{"formula": "amorphous mixed oxide of indium, gallium and zinc in the atomic proportions 1:1:4", "case": "In atom (with a share of the trapped electrons; neighbours O at 2.15, 2.17, 2.27, 2.36 and 2.53 Å; nearest metal In at 2.90 Å; 3.18 Å from the defect) at interstitial H (charge -1; as a hydroxyl; nearest metals Zn at 2.2 Å, Zn at 2.7 Å, In at 2.7 Å, Zn at 2.7 Å and Zn at 2.8 Å)", "xc": "DFT-r2SCAN", "remark": "a learned potential made the glass; it may ionize in a larger cell; metals trap two of the electrons, and in HSE06 such forms are almost never as stable as charge +1", "change in s-orbital occupation in the atomic sphere relative to the same atom in the defect-free structure": 0.09}